Simulation summary

r²SCAN gives Ba₂ZrGeO₆ in I4/mmm, tetragonal a volume of 13.2 Å³/atom. r2SCAN+rVV10 predicts that α-Bi₂Se₃ (+1.5% uniaxial strain along [1-100]) has a calculated smallest direct gap of 0.636 eV. In the lab, unstrained Bi2Se3 (tetradymite, R-3m) shows a band gap of 0.27 eV (298 K). HSE predicts that Co3Ag6Sn2Bi in P3m1 (remark: doubtful) has an energy of formation of 0.09 eV/atom. PBEsol+DMFT gives NbCo₃ in I4/mmm, tetragonal a largest lasting moment of a d shell in the paramagnet of 0.434 μB, a largest instantaneous moment of a d shell of 1.727 μB and a mass enhancement of the quasiparticles of 1.648. HSE gives Ca₄RuO₆ in R3̄c, rhombohedral a largest spin moment on one atom of 1.561 μB. PET-OMat-S (machine-learned potential) predicts that In₂Cu₂Sn₃ in I4/mmm, tetragonal has a volume of 22.4 Å³/atom. r²SCAN predicts that V3Al2C2N3 in R3m (-1% biaxial strain in the (10-10) plane) has a volume of 8.6 Å³/atom. GGA-PBEsol predicts that Zr₅In₂N₃ in R3̄m, rhombohedral (on the lattice of Ti5In2N3) has a density of states within about 0.2 eV of the Fermi level of 0.336 states/eV per atom.